quartz (silicon(IV) oxide) in P3221, germanium–hydrogen defect pair (Ge_Si–H_i), charge -1, atom: O with 1 H at 0.98 Å and 1 Si at 1.59 Å, 1.0 Å from the defect by DFT-r2SCAN → O Bader charge q (ground state) -1.51 e, change in O Bader charge relative to the perfect crystal 0.12 e